Calculated properties

Within r²SCAN ΔSCF on r²SCAN+rVV10 geometries, a surface Cu atom (bonded to 9 Cu, and to Ga of the adsorbate; 0.1 Å below the adsorbate-free surface's top heavy atom) beside intact adsorbed GaF3 on pristine Cu(111) (surface concentration Γ = 1.14 nm⁻²) (remark: its lab check passed, but had no case like this) is found to have a core-level Cu 2p3/2 binding energy (from the Fermi level, calibrated to one measured line) of 932.98 eV, a core-level Cu 2p3/2 binding-energy shift (relative to the substrate's own line) of 0.17 eV, an initial-state part of the Cu 2p3/2 shift (relative to the substrate's own line) of 0.28 eV and a final-state (screening) part of the Cu 2p3/2 shift (relative to the substrate's own line) of -0.11 eV.